Calculated properties

corundum (alumina), C-H pair (C_{O}–H_{i}), charge 0, spin 1/2, about C1 symmetry, nucleus: Al with 5 O at 1.84 to 2.03 Å, 1 C at 1.97 Å and 1 H at 2.11 Å, 1.97 Å from the atom with the most spin / DD-PBE0 on HSE06 geometries (remark: the isotropic part lacks core polarization) / isotropic hyperfine parameter a for ²⁷Al 45.9 MHz / ²⁷Al dipolar hyperfine coupling b (A_∥ = a_iso + 2b) 7.45 MHz
wurtzite aluminum nitride [P63mc], C dopant on an Al site (CAl), charge 0, spin 1/2, about Cs symmetry, nucleus: Al with 4 N at 1.87 to 1.94 Å, 2.62 Å from the atom with the most spin, mean of 2 alike / r2SCAN on HSE06 geometries (remark: the isotropic part lacks core polarization) / isotropic hyperfine parameter a for ²⁷Al 40.4 MHz / ²⁷Al dipolar hyperfine coupling b (A_∥ = a_iso + 2b) 2.32 MHz